Simulation summary

## gaseous BCl2(NHEt)
PBE0-D3(BJ) results
dipole moment: 3.13 D
HOMO energy: -7.92 eV
calculated HOMO-LUMO gap: 7.56 eV
zero-point energy: 239.0 kJ/mol
standard entropy at 298 K: 366 J/(mol K)
harmonic wavenumber of the strongest infrared band: 1549 cm-1

## PF$_3$(a) → PF$_2$(a) + F(a) on the Rh(211) facet
r2SCAN+rVV10//rev-vdW-DF2 results
remark: not checked against measurements; the slab's lower magnetic state isn't used
reaction energy (each species adsorbed separately): -0.17 eV

## bare Si(001)-(2×1) surface, biaxial strain −1.5%, reaction SiH3CH3(g) → SiH2CH3* + H* (dissociative adsorption) at the two atoms of one dimer (bare Si and bare Si), 2.29 nm² cell
HSE06-D3(BJ)//r2SCAN+rVV10 results
remark: not checked against measurements
adsorption energy before reaction (negative if bound): -0.69 eV
reaction energy (from the separated reactants to the product): -2.41 eV

## hydrogenated amorphous silicon carbide (a-SiC:H, 42 at.% H, Si$_{40}$C$_{44}$H$_{60}$ cell), reaction Si-C + NH3 → Si-NH2 + H-C of one molecule with one Si-C bond, mean over 3 typical bonds
rev-vdW-DF2 on r2SCAN+rVV10 geometries results
remark: barely checked against measurements; the glass is a bond-switching model; probably about 0.2 eV too low, to judge by coupled cluster on molecules
transition-state energy (relative to the free gas and the empty glass): 3.60 eV
activation barrier (from the molecule's lowest state beside the bond): 3.01 eV

## Al at the coincidence boundary between Mo (110) and 3C-SiC (111) terminated by Si, one solute atom per 0.84 nm², matched at 6:5 surface cells, rotated by 19.5°, SiC strained by 2.3% and 0.2%
RPBE results
remark: the same calculation in r2SCAN missed its lab check; an idealized interface, with no sites tried inside the SiC
Rice-Wang change in the work of separation per solute atom (negative if embrittling) (solute on the Mo fracture surface): -1.00 eV

## cyclo-C(CH$_2$)CHCHCHCH adsorbed on Pt(111)
detailed balance with unit sticking on RPBE//rev-vdW-DF2 results
remark: the same calculation in rev-vdW-DF2 missed its lab check on binding energies
log10 of the desorption rate constant in s⁻¹ (200 °C): 3.1
log10 of the desorption rate constant in s⁻¹ (300 °C): 5.8
log10 of the desorption rate constant in s⁻¹ (400 °C): 7.7

## clean monoclinic HfO$_2$(-111) surface, one impact of a neutral 15 eV Ar atom, incident along the normal, aimed at a point 0.1 Å from the highest Hf atom, on a line that passes 1.69 Å from O at the top and 0.10 Å from Hf 0.9 Å below the top, slab at 0 K, depths below the host's highest atom, negative above it
r2SCAN molecular dynamics results
remark: one trajectory, not a mean
kinetic energy of the slab (at 1.3 fs): 0.00 eV
kinetic energy of the slab (at 8.9 fs): 0.00 eV
kinetic energy of the slab (at 16.6 fs): 0.00 eV
kinetic energy of the slab (at 24.3 fs): 0.04 eV
kinetic energy of the slab (at 32.7 fs): 0.44 eV
kinetic energy of the slab (at 38.4 fs): 2.26 eV

## 4H-SiC, oxygen-fluorine pair (O$_{\mathrm{i}}$–F$_{\mathrm{i}}$), 4H polytype, charge 0, spin 1/2, about Cs symmetry, nucleus: Si with 1 O at 1.75 Å, 1 F at 1.80 Å and 3 C at 1.89 Å, 2.72 Å from the atom with the most spin
hybrid DFT (HSE06) results
remark: this charge is never the stable one; the isotropic part lacks core polarization
principal ²⁹Si hyperfine value (smallest in size): -35.0 MHz
principal ²⁹Si hyperfine value (middle in size): -35.5 MHz
principal ²⁹Si hyperfine value (largest in size): -49.0 MHz

## amorphous In-Zn oxide (In:Zn = 1:3), In atom (bonded to 6 O; 3.59 Å from the defect) at an O vacancy holding two H (charge +2; as one H on metal and a hydroxyl; the missing O was bonded to 1 In and 3 Zn; nearest metals Zn at 2.0 Å, Zn at 2.3 Å, Zn at 2.4 Å, In at 2.4 Å and Zn at 3.2 Å)
LAK on r2SCAN geometries results
remark: such values missed their lab check, which had only other elements; a learned potential made the glass; the sign means little, as η is near 1
quadrupole coupling C_Q of ¹¹⁵In: -106 MHz

## aqueous [In(C4H5O4)(OH)(H2O)4]⁺, octahedral, singlet, ligand bound by 1 carboxyl O, protonated at carboxyl O; ligand, in any protonation state: succinate
ωB97M-V/SMD//B3LYP-D4 with no outer waters results
Wiberg bond order from In to the ligand's carboxyl O: 0.37
Wiberg bond order from In to hydroxide: 0.49
lowest Wiberg bond order from In to water: 0.29
highest Wiberg bond order from In to water: 0.32

## gas-phase dissociative ionization e⁻ + GeMeI → GeI⁺ + CH3 + 2 e⁻
CCSD(T)//ωB97X-D3(BJ) results
remark: not checked against measurements
thermochemical threshold energy at 0 K: 9.79 eV

## gas-phase ligand exchange Ni(CH2CHCH2)Cp + AlCl3 → Ni(CH2CHCH2)Cl + AlCpCl2
transition-state theory with Eckart tunneling on PW6B95-D3(BJ)//ωB97X-D3(BJ) results
remark: not checked against measurements; in ωB97M-V at 300 °C it's limited by the products' separation, so only an upper bound; overstated, as the saddle lies below the reactants
log10 of the rate constant in cm³ molecule⁻¹ s⁻¹ (100 °C, high-pressure limit): -20.2
log10 of the rate constant in cm³ molecule⁻¹ s⁻¹ (200 °C, high-pressure limit): -17.5
log10 of the rate constant in cm³ molecule⁻¹ s⁻¹ (300 °C, high-pressure limit): -15.8
log10 of the rate constant in cm³ molecule⁻¹ s⁻¹ (400 °C, high-pressure limit): -14.6